Simulation summary

We ran LDA on Ru3TiBa4O12 in R-3m, No. 166 and found that its density of states within about 0.4 eV of the Fermi level is 0.519 states/eV per atom, its spin polarisation near the Fermi level is -4.73 % and its largest spin moment on one atom is 0.322 μB.

We ran PBEsol on Ag3SiTe4 in Pmn21, No. 31 and found that its density of states within about 0.4 eV of the Fermi level is 0.488 states/eV per atom.

We ran r2SCAN on RuFeLaBaO6 in P-421m, No. 113 and found that its density of states within about 0.4 eV of the Fermi level is 0.232 states/eV per atom, its spin polarisation near the Fermi level is -66.85 %, its largest spin moment on one atom is 3.915 μB and its energy relative to the I-4 order is 23.55 meV/atom.

When GaAl3In4Zr8 in I4/mmm, No. 139 is calculated with PBEsol, the density of states within about 0.4 eV of the Fermi level is 0.638 states/eV per atom.

When BiLa4Mg4As3O2 in Amm2, No. 38 (using the Mg4La4BiSb3O2 cell parameters) is calculated with optB86b-vdW, the density of states within about 0.4 eV of the Fermi level is 0.508 states/eV per atom.

We ran r²SCAN+D3(BJ) on Sb3Ga3N5As in P3m1, No. 156 (external pressure of 1 GPa) and found that its density of states within about 0.4 eV of the Fermi level is 0.209 states/eV per atom.

We ran revTPSS on TaWSi4 in P4/nmm and found that its density of states within about 0.4 eV of the Fermi level is 0.211 states/eV per atom.

We ran r²SCAN+D3(BJ) on ordered Al4.5Ga1.5N in P-3m1, No. 164 and found that its density of states within about 0.4 eV of the Fermi level is 0.313 states/eV per atom.

We ran vdW-DF3-opt2 on Cu4Al in P213 (+3% biaxial strain in the (001) plane) and found that its density of states within about 0.4 eV of the Fermi level is 0.284 states/eV per atom and its mean in-plane stress, positive in tension is 3.894 GPa.

When MoRuIrO6 in P-3m1 (P-3m1 order with 0% unlike pairs) is calculated with optPBE-vdW, the density of states within about 0.4 eV of the Fermi level is 0.342 states/eV per atom, the spin polarisation near the Fermi level is -21.68 % and the largest spin moment on one atom is 1.707 μB.

When Cd5SnS3Te3 in Cm, No. 8 is calculated with LDA, the density of states within about 0.4 eV of the Fermi level is 0.180 states/eV per atom.

We ran r2SCAN on Pb7Si2C3 in P3m1, No. 156 and found that its density of states within about 0.4 eV of the Fermi level is 0.373 states/eV per atom.